formula; case; method; remark; zinc-67 quadrupolar coupling C_Q [MHz]; EFG asymmetry parameter η
a-InGaZnO4 (low density, 5.24 g/cc); Zn atom (bonded to 4 O at 1.90 to 2.10 Å), non-defective cell, melt-quench realization 8; DFT (r2SCAN); "such values missed their lab check; a learned potential made the glass"; -22.8; 0.40